cubic In3Sc4Zn (Im-3m, cubic)
functional: DFT-r2SCAN
r2SCAN electron-phonon resistivity at 300 K in the lowest-resistivity direction: 23.43 μΩ-cm
r2SCAN electrical resistivity anisotropy ratio (max/min): 1.00
ρ_ph(77 K) from Ziman's formula with r2SCAN: 3.98 μΩ-cm
r2SCAN phonon-limited TCR at 300 K: 0.359 % per K
Drude transport lifetime τ_tr at T = 300 K: 22.48 fs
plasma energy ħω_p (r2SCAN): 3.05 eV

rhombohedral In2Li3 (R-3m, rhombohedral)
functional: DFT-r2SCAN
r2SCAN electron-phonon resistivity at 300 K in the lowest-resistivity direction: 10.33 μΩ-cm

orthorhombic HgSY3 (Pnma, orthorhombic)
functional: DFT-r2SCAN
r2SCAN electron-phonon resistivity at 300 K in the lowest-resistivity direction: 43.37 μΩ-cm

monoclinic AsSe5Tb5 (C2/m, monoclinic)
functional: DFT-r2SCAN
r2SCAN electron-phonon resistivity at 300 K in the lowest-resistivity direction: 23.84 μΩ-cm

tetragonal Ru4SiTi3 (P4/mmm, tetragonal)
functional: DFT-r2SCAN
r2SCAN electron-phonon resistivity at 300 K in the lowest-resistivity direction: 12.53 μΩ-cm
r2SCAN electrical resistivity anisotropy ratio (max/min): 1.35
ρ_ph(77 K) from Ziman's formula with r2SCAN: 1.05 μΩ-cm
r2SCAN phonon-limited TCR at 300 K: 0.411 % per K
electron transport lifetime τ_tr at 300 K (Drude model, r2SCAN): 68.9 fs
plasma energy ħω_p (r2SCAN): 2.28 eV

trigonal C3NbZr2 (P-3m1, trigonal)
functional: DFT-r2SCAN
r2SCAN electron-phonon resistivity at 300 K in the lowest-resistivity direction: 27.76 μΩ-cm
r2SCAN electrical resistivity anisotropy ratio (max/min): 1.10
ρ_ph(77 K) from Ziman's formula with r2SCAN: 2.82 μΩ-cm
temperature coefficient of the phonon-limited resistivity at 300 K: 0.450 % per K
electron transport lifetime τ_tr at 300 K (Drude model, r2SCAN): 7.6 fs
plasma energy ħω_p (r2SCAN): 4.68 eV

orthorhombic CEr3Se2 (Immm, orthorhombic)
functional: DFT-r2SCAN
r2SCAN electron-phonon resistivity at 300 K in the lowest-resistivity direction: 55.54 μΩ-cm

hexagonal MgOSc2 (P63/mmc, hexagonal)
functional: DFT-r2SCAN
r2SCAN electron-phonon resistivity at 300 K in the lowest-resistivity direction: 19.57 μΩ-cm
r2SCAN electrical resistivity anisotropy ratio (max/min): 5.82
ρ_ph(77 K) from Ziman's formula with r2SCAN: 2.61 μΩ-cm
r2SCAN phonon-limited TCR at 300 K: 0.399 % per K
electron transport lifetime τ_tr at 300 K (Drude model, r2SCAN): 14.3 fs
plasma energy ħω_p (r2SCAN): 3.55 eV